Computed values

When CoPd (space group Cmmm) (uniaxial [001] strain of -2%) is calculated with DFT-PBEsol, the volume is 12.6 Å³/atom.